reaction O2* → 2 O* on Ru(0001) precovered with 2.0 tmm per nm², 1.02 nm² cell, tmm: trimethylenemethane by rev-vdW-DF2 (remark: this method missed its lab check on clean surfaces' barriers; no saddle, as the path falls straight to the products; the top lies below the separated reactants or products) → energy of the proposed path's top above the separately adsorbed products 3.48 eV